Calculated properties

SrLa2 (space group P-3m1), (10-10) surface, 6.6 Å film / SevenNet-0 (machine-learned potential) / surface energy: 0.24 J/m2
Y3RhPd2InSn2(010) surface (space group No. 38), 6.6 Å thick film / SOGGA (remark: doubtful: it includes the strain energy of another functional's geometry) / surface energy: 1.53 J/m2
Mg4IrRhGe2(11-20) surface (space group No. 187), 8.5 Å thick film / PET-OMat-S (machine-learned potential) / surface energy: 1.07 J/m2
Rb5H3Cl2(010) surface (space group No. 12), 6.5 Å thick film / vdW-DF-cx (remark: doubtful: it includes the strain energy of another functional's geometry) / surface energy: 0.35 J/m2
MgHN(110) surface (space group No. 40), 3.5 Å thick film / WC (remark: doubtful: it includes the strain energy of another functional's geometry) / surface energy: 0.97 J/m2
TiW3 (space group Fm-3m), (110) surface, 6.7 Å film / r2SCAN+SOC (remark: doubtful: it includes the strain energy of another functional's geometry) / surface energy: 3.14 J/m2
NpS2 (space group P4/nmm), (001) surface, 14.9 Å film / DFT-HSE06 (remark: doubtful: it includes the strain energy of another functional's geometry) / surface energy: 0.22 J/m2
CaZn2Al2(100) surface (space group No. 139), 6.1 Å thick film / DFT-HSE06 (remark: doubtful: it includes the strain energy of another functional's geometry) / surface energy: 1.11 J/m2
MoCoGa(110) surface (space group No. 216), 11.8 Å thick film / MACE-MPA-0 (machine-learned potential) / surface energy: 2.00 J/m2
PdNi4 (space group I4/m), (110) surface, 12.0 Å film / SevenNet-l3i5 (machine-learned potential) / surface energy: 2.35 J/m2
Ag2SnS2Se (space group Cmc21), (100) surface, 18.3 Å film / DFT-r2SCAN / surface energy: 0.19 J/m2
half-Heusler ScNiSb(110) surface, 8.5 Å thick film / DFT (LDA) (remark: doubtful: it includes the strain energy of another functional's geometry) / surface energy: 1.79 J/m2
CdHg2SeTe2(100) surface (space group No. 44), 11.3 Å thick film / DFT (LDA) (remark: doubtful: it includes the strain energy of another functional's geometry) / surface energy: 0.30 J/m2
Mg6In8Ga(0001) surface (space group No. 148), 12.2 Å thick film / DFT-PBEsol / surface energy: 0.48 J/m2
TiNb5 (space group Cmmm), (100) surface, 6.9 Å film / HSEsol (remark: doubtful: it includes the strain energy of another functional's geometry) / surface energy: 2.36 J/m2
PtNi5Al6(010) surface (space group No. 65), 18.5 Å thick film / r2SCAN+rVV10 / surface energy: 1.99 J/m2
BeP2(001) surface (space group No. 15), 3.7 Å thick film / PET-OMAD-S (machine-learned potential) / surface energy: 1.41 J/m2
MgZn3S3Se (space group P3m1), (11-20) surface, 7.8 Å film / DFT-PBEsol / surface energy: 0.47 J/m2
LaPd2GaGe(100) surface (space group No. 129), 6.5 Å thick film / DFT-PBEsol / surface energy: 1.30 J/m2
BiInO3(11-20) surface (space group No. 161), 8.8 Å thick film / MACE-MPA-0 (machine-learned potential) / surface energy: 0.84 J/m2
Mg4PdAu2(0001) surface (space group No. 166), 21.9 Å thick film / DFT-r2SCAN / surface energy: 0.87 J/m2
MgMo2Si2(100) surface (space group No. 127), 9.9 Å thick film / r2SCAN+SOC / surface energy: 2.61 J/m2
Zr4GeSi (space group P4/mcc), (101) surface, 4.1 Å film / DFT-HSE06 (remark: doubtful: it includes the strain energy of another functional's geometry) / surface energy: 2.05 J/m2
Ni3Sn-type Ti3In(10-10) surface, 10.1 Å thick film / DFT-PBEsol / surface energy: 1.85 J/m2